Simulation summary

Q: What does HSE06+D3 give for C18H16Cl2N4Pd in P-1 (under an applied pressure of 0.5 GPa) (remark: doubtful)?
A: The effective mass of electrons is 8.55 m₀.